a free-standing (111) film of 6 cation layers cut from cubic (fluorite, Fm-3m) CeO2 (1×2 cell, bare, doped with 1 Zr for Ce per 102 Å² cell, dopants in the outermost cation layer) was studied in one-shot HSE06 on r2SCAN+rVV10 orbitals and geometries (remark: not checked against measurements), where its solution energy (taking up monoclinic ZrO2 and giving off fluorite CeO2) equals 0.846 eV per Zr.